Calculated properties

* TiNb4AlC2 (titanium niobium aluminum carbide) (space group P-6m2), (11-20) surface, 6.1 Å film: vdW-DF-cx (remark: doubtful: it includes the strain energy of another functional's geometry) surface energy γ 3.03 J m-2
* (11-20) CSi2 surface (space group P3m1), 8.0 Å film: DFT-PBEsol surface energy γ 1.49 J m-2
* TiO2 (space group Pnma), (001) surface, 13.6 Å film: PET-MAD-S 1.6 (machine-learned potential) surface energy γ 0.84 J m-2; vs experiment: TiO2 (rutile, P42/mnm): mean surface energy = 2.2 J/m² (anhydrous surface)
* (001) face-centered cubic Pt surface, 17.9 Å film: MACE-MPA-0 (machine-learned potential) surface energy γ 2.04 J m-2; vs experiment: Pt (Fm-3m): mean surface energy = 2.28 J/m² (at the melting point)